Calculated properties

formula; symmetry; functional; result
Y4SnTe3; Cmmm; r2SCAN+rVV10; "⟨V_Bader⟩(Y) 17.3 Å³; ⟨V_Bader⟩(Sn) 41.9 Å³; ⟨V_Bader⟩(Te) 41.3 Å³"
Sc2V4Ge3C3; C2/c; r2SCAN meta-GGA; "⟨V_Bader⟩(Sc) 10.0 Å³; ⟨V_Bader⟩(V) 9.4 Å³; ⟨V_Bader⟩(Ge) 20.5 Å³; ⟨V_Bader⟩(C) 12.3 Å³"
Sr2SnSe4; Ama2; r2SCAN+rVV10; "⟨V_Bader⟩(Sr) 20.2 Å³; ⟨V_Bader⟩(Sn) 19.8 Å³; ⟨V_Bader⟩(Se) 37.4 Å³"
Pd₄SrY; F-43m; r2SCAN meta-GGA; "⟨V_Bader⟩(Sr) 17.1 Å³; ⟨V_Bader⟩(Y) 16.4 Å³; ⟨V_Bader⟩(Pd) 20.7 Å³"
C₁₆H₁₈O₂S; P2₁; r2SCAN+rVV10; "⟨V_Bader⟩(C) 10.1 Å³; ⟨V_Bader⟩(H) 6.5 Å³; ⟨V_Bader⟩(O) 15.0 Å³; ⟨V_Bader⟩(S) 27.2 Å³"
CaNi₃Sn₂; P6₃/mmc; r2SCAN meta-GGA; "⟨V_Bader⟩(Ca) 14.8 Å³; ⟨V_Bader⟩(Ni) 15.1 Å³; ⟨V_Bader⟩(Sn) 24.9 Å³"
Ba₄N₅Np; I4; r2SCAN meta-GGA; "⟨V_Bader⟩(Ba) 25.8 Å³; ⟨V_Bader⟩(Np) 16.0 Å³; ⟨V_Bader⟩(N) 17.1 Å³"
Cu₆Y₂Zn; P-3m1; r2SCAN meta-GGA; "⟨V_Bader⟩(Y) 15.2 Å³; ⟨V_Bader⟩(Cu) 15.8 Å³; ⟨V_Bader⟩(Zn) 16.9 Å³"
hafnon (hafnium silicate); -; r2SCAN meta-GGA; "⟨V_Bader⟩(Hf) 9.4 Å³; ⟨V_Bader⟩(Si) 2.8 Å³; ⟨V_Bader⟩(O) 13.1 Å³"
AlMg₁₄Zr; Amm2; r2SCAN meta-GGA; "⟨V_Bader⟩(Mg) 16.9 Å³; ⟨V_Bader⟩(Zr) 60.4 Å³; ⟨V_Bader⟩(Al) 46.7 Å³"
K2CuMnCl5; Cmc21; r2SCAN+U+rVV10; "⟨V_Bader⟩(K) 19.9 Å³; ⟨V_Bader⟩(Cu) 15.4 Å³; ⟨V_Bader⟩(Mn) 11.6 Å³; ⟨V_Bader⟩(Cl) 29.7 Å³"
Ba2HgS5; Pnma; r2SCAN+rVV10; "⟨V_Bader⟩(Ba) 25.8 Å³; ⟨V_Bader⟩(Hg) 27.2 Å³; ⟨V_Bader⟩(S) 28.0 Å³"
Na; P63/mmc; r2SCAN meta-GGA; ⟨V_Bader⟩(Na) 26.7 Å³
Mg3PdIn; C2/m; r2SCAN meta-GGA; "⟨V_Bader⟩(Mg) 7.9 Å³; ⟨V_Bader⟩(Pd) 37.2 Å³; ⟨V_Bader⟩(In) 41.9 Å³"
Ca₂MgS₄Y; P2/m; r2SCAN meta-GGA; "⟨V_Bader⟩(Ca) 13.1 Å³; ⟨V_Bader⟩(Y) 14.9 Å³; ⟨V_Bader⟩(Mg) 6.0 Å³; ⟨V_Bader⟩(S) 30.5 Å³"
HfNb2Al2; P4/mbm; r2SCAN meta-GGA; "⟨V_Bader⟩(Hf) 17.1 Å³; ⟨V_Bader⟩(Nb) 19.9 Å³; ⟨V_Bader⟩(Al) 15.6 Å³"